DFT (PBEsol) gives the (001) surface of Mo4GaS8 (space group F-43m) (14.5 Å film) an E_surf of 0.53 J/m².
DFT (PBE) predicts that a (11-20)-oriented rhombohedral AlGa2InSb4 surface (space group R3m) (d_slab = 8.8 Å) (remark: doubtful: it includes the strain energy of another functional's geometry) has an E_surf of 0.40 J/m².
DFT (PBEsol) predicts that a (11-20)-oriented trigonal In3TeSeS surface (space group P3m1) (d_slab = 6.2 Å) has an E_surf of 0.32 J/m².
DFT (r2SCAN) gives a (110)-oriented monoclinic Mo3Nb2 surface (space group C2/m) (d_slab = 12.7 Å) an E_surf of 3.07 J/m².